crystal	case	theory	remark	result
reaction Al(N(CH3)2)(hfac)* → Al(N(CH3)2)* + hfac* on Al-terminated θ-CuAl2(001)	hfac: hexafluoroacetylacetonate	r2SCAN+rVV10//rev-vdW-DF2	the same calculation in rev-vdW-DF2 missed its lab check; the barrier may be too low, as DFT didn't follow the whole path; the barrier may be far too high, as the path may not begin at the reactant's lowest pose	activation barrier relative to the adsorbed reactant 1.25 eV
reaction Mo(N(CH3)2)2(NH)* → Mo(N(CH3)2)2N* + H* on Mo/N-terminated β-Mo2N(001)	-	RPBE//rev-vdW-DF2	-	activation barrier relative to the adsorbed reactant 0.56 eV
the reaction IrO(chd)* → Ir(chd)* + O* on Ir(211)	chd: 1,3-cyclohexadiene	RPBE//rev-vdW-DF2	the saddle has no imaginary mode on a rigid slab	activation barrier relative to the adsorbed reactant 0.41 eV
CH3C(C)CH* → CH3C(C)C* + H* on Ru(10-15)	-	r2SCAN+rVV10//rev-vdW-DF2	the same calculation in rev-vdW-DF2 missed its lab check	activation barrier relative to the adsorbed reactant 1.34 eV
MoOCl4* → MoCl4* + O* on Mo(321)	-	optB88-vdW//rev-vdW-DF2	the same calculation in rev-vdW-DF2 missed its lab check; it probably has a faster way to split; only an estimate, as no saddle converged; further bonds break past the saddle	activation barrier relative to the adsorbed reactant 0.26 eV; saddle-point energy with respect to the gaseous reactant -6.53 eV
AlHCl_ads → AlCl_ads + H_ads on aluminum-terminated RuAl(100)	-	RPBE//rev-vdW-DF2	-	activation barrier relative to the adsorbed reactant 0.88 eV
reaction Ta(N(CH3)2)2(NH3)* → Ta(N(CH3)2)(NH3)* + N(CH3)2* on N-terminated ε-TaN(10-11)	-	rev-vdW-DF2	this method missed its lab check; close to its periodic image, so may depend on the cell's size	activation barrier relative to the adsorbed reactant 0.85 eV
the reaction Mo(N(CH3)2)2* → Mo(CH3NCH2)(N(CH3)2)* + H* on Si-terminated tetragonal MoSi2(112)	-	optB88-vdW//rev-vdW-DF2	the same calculation in rev-vdW-DF2 missed its lab check; the barrier may be too low, as DFT didn't follow the whole path	activation barrier relative to the adsorbed reactant 0.72 eV
HCO_ads → CH_ads + O_ads on silicon-terminated CoSi2(111)	-	optB88-vdW//rev-vdW-DF2	the same calculation in rev-vdW-DF2 missed its lab check	activation barrier relative to the adsorbed reactant 0.96 eV
CH3NH_ads → CH3N_ads + H_ads on silicon-terminated Mo3Si(110)	-	optB88-vdW//rev-vdW-DF2	the same calculation in rev-vdW-DF2 missed its lab check	activation barrier relative to the adsorbed reactant 1.41 eV
reaction Ni(cyclo[CCHCHCHCH])(Cp)* → Ni(Cp)* + cyclo[CCHCHCHCH]* on Al/Ni-terminated NiAl(110)	-	r2SCAN+rVV10//rev-vdW-DF2	the same calculation in rev-vdW-DF2 missed its lab check; the saddle has no imaginary mode on a rigid slab	activation barrier relative to the adsorbed reactant 0.52 eV
dissociation of SiH2Cl2* into SiH2Cl* and Cl* on the Si-terminated C54 TiSi2(111) surface precovered with 8.8 Br atoms/nm²	surface cell area 1.36 nm²	RPBE//rev-vdW-DF2	the surface itself rearranges; the layer rearranges into a lower form than its reference; the layer has a lower arrangement that the search missed; counts from the reactant's rearranged layer; the top may be too high, as its layer is in a higher form than the reactant's; the search may have missed a lower arrangement of the layer; may include a further rebuilding of the surface; the layer is metastable; only an estimate, as no saddle converged; the reactant is unbound in this method, so this means little	activation barrier relative to the adsorbed reactant 3.99 eV
surface reaction SiH3F* → SiH3* + F* on the Ni-terminated δ-Ni2Si(100) surface (axes b < a < c)	-	r2SCAN+rVV10//rev-vdW-DF2	the same calculation in rev-vdW-DF2 missed its lab check; it probably has a faster way to split; only an estimate, as no saddle converged	activation barrier relative to the adsorbed reactant 0.88 eV; saddle-point energy with respect to the gaseous reactant -1.25 eV
RhCl(PF3)* → Rh(PF3)* + Cl* on Rh(211)	-	RPBE//rev-vdW-DF2	-	activation barrier relative to the adsorbed reactant 0.01 eV
*Ni(CO)3 → *Ni(CO)2 + *CO on the Si-terminated (111) facet of NiSi2	-	rev-vdW-DF2	this method missed its lab check; the saddle has no imaginary mode on a rigid slab; the top lies below the separated reactants or products	activation barrier relative to the adsorbed reactant 0.28 eV